{"formula": "the reaction HCHO* → HCO* + H* on Ru(0001) precovered with 1.3 PhEt per nm²", "case": "1.59 nm² cell, PhEt: ethylbenzene", "xc": "optB88-vdW//rev-vdW-DF2", "remark": "the same calculation in rev-vdW-DF2 missed its lab check on clean surfaces' barriers; an adsorbed state may be short-lived", "reverse barrier height, E_b,rev, from products at infinite separation on the surface [eV]": 0.58}
{"formula": "the reaction HCOOH* → HCO* + OH* on Mo(110) precovered with 2.3 (Cp) per nm²", "case": "1.75 nm² cell", "xc": "RPBE//rev-vdW-DF2", "remark": "the clean surface's cell may differ in width", "difference in gas-referenced transition-state energy between the covered and clean surfaces (covered − clean) [eV]": 0.29}
{"formula": "zinc-blende ZnS", "sg": "F-43m", "case": "vanadium (V, which isn't a vacancy) on Zn's site, net spin 2 μB at charge +1 and 3 μB at charge 0", "xc": "HISS", "remark": "this method missed its lab check", "(+/0) donor level above the valence band [eV]": 1.79, "(+/0) donor level below the conduction band [eV]": 2.14}
{"formula": "first intermediate in the aqueous cleavage of the Ta-O bond of TaO(OH)2-OTaO(OH)2 (a cluster model of Ta2O5) by HF2⁻ with NH4⁺", "case": "3 further explicit waters, etchant at 1 mol/L, its parts already together, a path on which the metal first binds the new group; at this point: with the bond whole and a new group other than water on the metal", "xc": "B3LYP-D4/C-PCM", "∠(new ligand–central atom–leaving group) [degrees]": 85}
{"formula": "clean Si(111)-2×2 adatom model", "case": "reaction SnCl4(g) → SnCl3* + Cl* (dissociative adsorption; SnCl3 goes to the Si rest atom and Cl to the Si adatom) at an adatom and the nearest rest atom (bare Si and bare Si), simulation cell of area 1.54 nm²", "xc": "r²SCAN+rVV10", "remark": "not checked against measurements", "reactant E_ad (negative for exothermic adsorption) [eV]": -1.55, "ΔE_rxn (separated reactants → product) [eV]": -3.09}
{"formula": "cubic GaAs", "case": "gold-on-gallium substitution (AuGa), charge -2, atom: As with 3 Ga at 2.41 Å and 1 Au at 2.48 Å, 2.5 Å from the defect", "xc": "r²SCAN ΔSCF", "remark": "such values missed their lab check; one k-point can split like atoms by about 0.3 eV", "As 3d XPS chemical shift relative to the defect-free host [eV]": -0.87, "As 3d initial-state CLS vs. defect-free bulk [eV]": -0.83, "screening contribution to the As 3d binding-energy shift with respect to the pristine crystal [eV]": -0.04}
{"formula": "SiF(CH3)3(a) → Si(CH3)3(a) + F(a) on the Pt(111) facet", "xc": "rev-vdW-DF2", "remark": "not checked against measurements", "reaction energy relative to isolated adsorbed species, without coadsorbate interactions [eV]": 1.03}
{"formula": "reaction Cu(P(CH3)3)(acac)* → Cu(P(CH3)3)* + acac* on Al-terminated θ-CuAl2(001) precovered with 21.9 Cu per nm²", "case": "1.83 nm² cell, acac: acetylacetonate", "xc": "harmonic transition-state theory on rev-vdW-DF2", "remark": "this method missed its lab check on clean surfaces' barriers; the surface itself rearranges; a bond is so stretched that an adsorbate may be little more than its pieces; the layer rearranges into a lower form than its reference; an adsorbed state may be short-lived; it may split as it lands; the saddle has no imaginary mode on a rigid slab; counts from the reactant's rearranged layer; the layer is metastable; may be too fast, as any rise to the separated fragments isn't counted", "200 °C forward rate constant, log10(k/s⁻¹)": 8.4, "300 °C forward rate constant, log10(k/s⁻¹)": 9.1, "400 °C forward rate constant, log10(k/s⁻¹)": 9.6}
{"formula": "w-ZnO:Be with Be at 25% of cation sites", "case": "biaxially strained (0%) (0001) film, single Zn36Be12O48 SQS, coherent polarization reversal through the layered hexagonal phase", "xc": "r²SCAN+rVV10", "average volume per cation in the transition-state structure [Å3]": 20.59, "c/a ratio at the transition state": 1.614, "calculated bandgap energy (at the transition state) [eV]": 2.13}
{"formula": "ordered Hf0.5Zr0.5O2", "sg": "Pc", "case": "vacancy–magnesium defect pair (VO–MgHf), polar orthorhombic phase, Hf and Zr in alternate (001) planes, charge -1, spin 1/2, on the O site with 2 Hf and 1 Zr at a mean 2.11 Å, about C1 symmetry, nucleus: Mg with 5 O at 2.09 to 2.19 Å, part of the defect, 3.97 Å from the atom with the most spin", "xc": "PBEsol on HSE06 geometries", "remark": "the isotropic part lacks core polarization", "A_iso(²⁵Mg) [MHz]": -12.8, "axial component b of the ²⁵Mg hyperfine tensor (A_∥ = A_iso + 2b) [MHz]": -0.76}
{"formula": "4H-SiC", "sg": "P63mc", "case": "C on Si's site next to O on C's site, 4H polytype, charge +1, spin 1/2, on the hexagonal site of C and the quasi-cubic site of Si, about Cs symmetry, nucleus: Si with 4 C at 1.87 to 1.93 Å, 3.04 Å from the atom with the most spin, mean of 2 alike", "xc": "HSE06 hybrid DFT", "remark": "the isotropic part lacks core polarization", "²⁹Si principal hyperfine coupling constant (smallest in magnitude) [MHz]": -13.2, "median-magnitude eigenvalue of A(²⁹Si) [MHz]": -13.9, "silicon-29 hyperfine interaction along the principal axis of strongest coupling [MHz]": -20.0}
{"formula": "m-ZrO2", "case": "hydrogen–magnesium defect pair (H_i–Mg_Zr), charge state 0, total spin 1/2, approximate point group C1", "xc": "DD-PBE0 on HSE06 geometries", "remark": "this charge is never the stable one", "net unpaired spin on all hydrogen atoms combined [electrons]": 0.00, "net unpaired spin on all magnesium atoms combined [electrons]": 0.00, "net unpaired spin on all oxygen atoms combined [electrons]": 1.03, "net unpaired spin on all zirconium atoms combined [electrons]": -0.03}